formula	space group	case	theory	remark	E_vac − E_VBM [eV]
rhombohedral InSbSeTe2	R3m, #160	2D sheet, number of layers: 2	HSE06@PBE	doubtful	4.85
ZnI2O6	P3	sheet, 1 layer	HSE06@PBE	doubtful	6.27
rock-salt MgS (001) surface	-	7.8 Å thick layer	HSE06@PBE	-	6.23
rhombohedral BiSbSe3	R3m, #160	2D sheet, number of layers: 2	HSEsol	doubtful	5.65
tetragonal WO3 (100) surface	P4/ncc, #130	5.3 Å thick layer	GGA-PBE	-	8.47
Pb2STe	R-3m	(11-20) surface, 8.9 Å film	GGA-PBE	-	4.76
Pt2TiTeSSe4	-	2D sheet	rSCAN	-	5.03
monoclinic HgCd3Te4 (010) surface	Cm, #8	11.5 Å thick layer	GGA-PBEsol	-	5.23